{"formula": "[Ca(C2H4O7P2)(H2O)4]²⁻ anion in water", "case": "distorted pentagonal bipyramidal, singlet, ligand bound by 3 phosphoryl O, protonated at alcohol O; ligand, in any protonation state: 1-hydroxyethane-1,1-diphosphonate", "xc": "B3LYP-D4/C-PCM with no outer waters", "shortest bond length from Ca to the ligand's phosphoryl O [Å]": 2.291, "longest bond length from Ca to the ligand's phosphoryl O [Å]": 2.595, "shortest bond length from Ca to water [Å]": 2.402, "longest bond length from Ca to water [Å]": 2.473}